First-principles data

- RbAsBrF3 in P-1, No. 2: r²SCAN Br 4p electron count per atom (filled states) 5.6, occupied Br 4p band center relative to the valence band maximum -0.59 eV, F 2p electron count per atom (filled states) 5.6, occupied F 2p band center relative to the valence band maximum -4.64 eV
- Ca2Pt2Ga3Sn in Cm, No. 8: r²SCAN Sn 5s electron count per atom (filled states) 1.4, Sn 5s-band center vs. E_F (occupied states) -7.65 eV, Sn 5p electron count per atom (filled states) 3.0, Sn 5p-band center vs. E_F (occupied states) -3.19 eV
- PbTm2S4 in Pnma, No. 62: r²SCAN Pb 6s electron count per atom (filled states) 2.0, occupied Pb 6s band center relative to the valence band maximum -6.67 eV, Pb 6p electron count per atom (filled states) 1.4, Tm 5d electron count per atom (filled states) 1.8, S 3p electron count per atom (filled states) 4.8, occupied S 3p band center relative to the valence band maximum -1.80 eV
- Au7GaGe2 in Cmmm, No. 65: r²SCAN Ge 4s electron count per atom (filled states) 1.6, Ge 4s-band center vs. E_F (occupied states) -8.98 eV, Ge 4p electron count per atom (filled states) 2.9, Ge 4p-band center vs. E_F (occupied states) -3.73 eV
- Ba2Au4ZnSn3 in P-4m2, No. 115: r²SCAN Sn 5s electron count per atom (filled states) 1.7, Sn 5s-band center vs. E_F (occupied states) -7.39 eV, Sn 5p electron count per atom (filled states) 3.3, Sn 5p-band center vs. E_F (occupied states) -2.76 eV
- SrIn2SnO6 in R3: r²SCAN Sn 5p electron count per atom (filled states) 0.9, occupied Sn 5p band center relative to the valence band maximum -3.09 eV, O 2p electron count per atom (filled states) 5.0, occupied O 2p band center relative to the valence band maximum -1.68 eV
- ν-europium orthoborate: r²SCAN O 2p electron count per atom (filled states) 4.8, occupied O 2p band center relative to the valence band maximum -2.97 eV
- Y3NiSn5 in P-62m, No. 189: r²SCAN Y 4d electron count per atom (filled states) 2.2, Y 4d-band center vs. E_F (occupied states) -2.48 eV, Ni 3d electron count per atom (filled states) 9.0, Ni 3d-band center vs. E_F (occupied states) -1.93 eV, Sn 5s electron count per atom (filled states) 1.4, Sn 5s-band center vs. E_F (occupied states) -7.67 eV
- Zr3Mn2In in P4/mmm, No. 123: r²SCAN Zr 4d electron count per atom (filled states) 3.2, Zr 4d-band center vs. E_F (occupied states) -1.68 eV, Mn 3d electron count per atom (filled states) 5.5, Mn 3d-band center vs. E_F (occupied states) -2.87 eV, In 5s electron count per atom (filled states) 1.1, In 5s-band center vs. E_F (occupied states) -6.10 eV
- ZnAl4S7 in Pmn21: r2SCAN+rVV10 Zn 3d electron count per atom (filled states) 10, occupied Zn 3d band center relative to the valence band maximum -6.60 eV, Al 3p electron count per atom (filled states) 1.6, S 3p electron count per atom (filled states) 4.8, occupied S 3p band center relative to the valence band maximum -2.38 eV
- Y2Rh3Ge5 in Ibam, No. 72: r²SCAN Ge 4p electron count per atom (filled states) 2.7, Ge 4p-band center vs. E_F (occupied states) -3.69 eV
- BiRhTe in P21/c: r²SCAN Bi 6s electron count per atom (filled states) 1.8, Bi 6s-band center vs. E_F (occupied states) -11.25 eV, Bi 6p electron count per atom (filled states) 3.1, Bi 6p-band center vs. E_F (occupied states) -3.23 eV, Rh 4d electron count per atom (filled states) 8.4, Rh 4d-band center vs. E_F (occupied states) -2.82 eV